First-principles data

At the DFT-r2SCAN level, Ca3Nb2O8 in R-3m shows a magnetization M of 0.0 μB per atom.

At the DFT-r2SCAN level, Sn7CrBa24O40 in #82 (remark: the magnetic order is undecided) shows a magnetization M of 0.0 μB per atom.